First-principles data

When a defect pair of H at an interstitial site and F at an interstitial site in monoclinic zirconia (space group P21/c) (charge -1, spin 1/2, about C1 symmetry, nucleus: Zr with 7 O at 2.06 to 2.28 Å, 3.34 Å from the atom with the most spin) is calculated with PBEsol on HSE06 geometries (remark: hardly checked against measurements for such a metal; this charge is never the stable one; much of the isotropic part may be the PAW potential's error; the isotropic part is numerically unsure by about 3 MHz; the orbital term is left out, and may be large; the isotropic part lacks core polarization), the isotropic ⁹¹Zr HFCC is 6.93 MHz. When a defect pair of an O interstitial and H at an interstitial site in ordered Hf0.5Zr0.5O2 (space group Pc) (polar orthorhombic phase, Hf and Zr in alternate (001) planes, charge 0, spin 1/2, about C1 symmetry, nucleus: Zr with 8 O at 2.08 to 2.25 Å, 2.23 Å from the atom with the most spin) is calculated with r2SCAN on HSE06 geometries (remark: this charge is never the stable one; the isotropic part is numerically unsure by about 3 MHz; the isotropic part lacks core polarization; in a test radical the isotropic part was over 25% off the all-electron value), the isotropic ⁹¹Zr HFCC is 11.0 MHz.